Calculated properties

## oxygen interstitial (O_i) in amorphous Ga-Zn oxide with Ga:Zn = 1:2, in the -1 charge state, where oxygen bonds to gallium at 1.83 Å and to zinc atoms at 1.95 and 2.00 Å
DFT-r2SCAN results
remark: a learned potential made the glass; a lower form of another sort isn't counted
Bader partial charge on that oxygen: -1.24 e